DFT results

Crystal  Symmetry  System  Theory  Remark  Result
Cu3PSe3S  Cm  electrons  HSE06+SOC  -  thermopower S with 1e+18 carriers/cm³ at 300 K -396 uV/K; thermopower S with 1e+19 carriers/cm³ at 300 K -211 uV/K; thermopower S with 1e+20 carriers/cm³ at 300 K -94 uV/K; thermopower S with 1e+21 carriers/cm³ at 300 K -35 uV/K
BiCa4SbS  I4mm  holes  r²SCAN+SOC  The undoped crystal's own electrons and holes change the coefficient by 10 μV/K or more up to 10¹⁸ per cm³ at 900 K, and the second set's often at heavier doping and lower temperature too. Those values hang on the gap, and on giving electrons and holes the same relaxation time. r2SCAN usually makes a gap too narrow. HSE06 gives these bands a gap of 1.03 eV  thermopower S with 1e+18 carriers/cm³ at 300 K 343 uV/K; thermopower S with 1e+19 carriers/cm³ at 300 K 168 uV/K; thermopower S with 1e+20 carriers/cm³ at 300 K 71 uV/K
Mg4Te3Se  R3m  holes  HSE06+SOC  -  thermopower S with 1e+18 carriers/cm³ at 300 K 449 uV/K; thermopower S with 1e+19 carriers/cm³ at 300 K 252 uV/K; thermopower S with 1e+20 carriers/cm³ at 300 K 80 uV/K; thermopower S with 1e+21 carriers/cm³ at 300 K 46 uV/K
Zr4O5N2  I4cm  holes  r²SCAN+SOC  -  thermopower S with 1e+18 carriers/cm³ at 300 K 668 uV/K; thermopower S with 1e+19 carriers/cm³ at 300 K 470 uV/K; thermopower S with 1e+20 carriers/cm³ at 300 K 275 uV/K; thermopower S with 1e+21 carriers/cm³ at 300 K 100 uV/K
MoInO4F  C2/m  electrons  HSE06+SOC  -  thermopower S with 1e+18 carriers/cm³ at 300 K -683 uV/K; thermopower S with 1e+19 carriers/cm³ at 300 K -485 uV/K; thermopower S with 1e+20 carriers/cm³ at 300 K -288 uV/K; thermopower S with 1e+21 carriers/cm³ at 300 K -106 uV/K
SiO2  Cmc21  electrons  HSE06+SOC  -  thermopower S with 1e+18 carriers/cm³ at 300 K -424 uV/K; thermopower S with 1e+19 carriers/cm³ at 300 K -232 uV/K; thermopower S with 1e+20 carriers/cm³ at 300 K -81 uV/K
Ba3Zr2O7  I4/mmm  electrons  r²SCAN+SOC  -  thermopower S with 1e+18 carriers/cm³ at 300 K -483 uV/K; thermopower S with 1e+19 carriers/cm³ at 300 K -285 uV/K; thermopower S with 1e+20 carriers/cm³ at 300 K -100 uV/K; thermopower S with 1e+21 carriers/cm³ at 300 K -33 uV/K
Li2TeO3  C2/c  holes  r²SCAN+SOC  -  thermopower S with 1e+18 carriers/cm³ at 300 K 692 uV/K; thermopower S with 1e+19 carriers/cm³ at 300 K 494 uV/K; thermopower S with 1e+20 carriers/cm³ at 300 K 298 uV/K; thermopower S with 1e+21 carriers/cm³ at 300 K 121 uV/K
CsClO4  Pnma  electrons  HSE06+SOC  -  thermopower S with 1e+18 carriers/cm³ at 300 K -410 uV/K; thermopower S with 1e+19 carriers/cm³ at 300 K -218 uV/K; thermopower S with 1e+20 carriers/cm³ at 300 K -71 uV/K
Bi2Se2S  R3m  electrons  HSE06+SOC  -  thermopower S with 1e+18 carriers/cm³ at 300 K -290 uV/K; thermopower S with 1e+19 carriers/cm³ at 300 K -120 uV/K; thermopower S with 1e+20 carriers/cm³ at 300 K -44 uV/K
AlCa3As3  Pnma  holes  r²SCAN+SOC  The undoped crystal's own electrons and holes change the coefficient by 10 μV/K or more up to 10¹⁸ per cm³ at 900 K, and the second set's often at heavier doping and lower temperature too. Those values hang on the gap, and on giving electrons and holes the same relaxation time. r2SCAN usually makes a gap too narrow. HSE06 gives these bands a gap of 1.26 eV  thermopower S with 1e+18 carriers/cm³ at 300 K 427 uV/K; thermopower S with 1e+19 carriers/cm³ at 300 K 241 uV/K; thermopower S with 1e+20 carriers/cm³ at 300 K 111 uV/K; thermopower S with 1e+21 carriers/cm³ at 300 K 27 uV/K
W2NiB2  Immm  holes  r²SCAN+SOC  The undoped crystal's own electrons and holes change the coefficient by 10 μV/K or more up to 10²¹ per cm³ at 300 K, up to 10²¹ at 600 K and up to 10²¹ at 900 K, and the second set's often at heavier doping and lower temperature too. Those values hang on the overlap, and on giving electrons and holes the same relaxation time. r2SCAN can close a real gap. HSE06 gives these bands no gap  thermopower S with 1e+18 carriers/cm³ at 300 K 3 uV/K; thermopower S with 1e+19 carriers/cm³ at 300 K 3 uV/K; thermopower S with 1e+20 carriers/cm³ at 300 K 4 uV/K; thermopower S with 1e+21 carriers/cm³ at 300 K 18 uV/K